DFT results

## Al2B3P5 [R3m]
PET-OMat-S (machine-learned potential) results
volume: 15.1 A^3/atom

## ordered Ge₀.₂Si₀.₈C [R3m, no. 160]
PBEsol+D3 results
volume: 10.7 A^3/atom

## thorium vanadium boride (ThVB₄) [Cmmm, no. 65]
SevenNet-0 (machine-learned potential) results
volume: 10.9 A^3/atom

## ordered Si₀.₅Ge₀.₂₅Sn₀.₂₅ [Cm, no. 8], [100] axis strained uniaxially by +1%
GFN1-xTB (tight binding) results
volume: 24.7 A^3/atom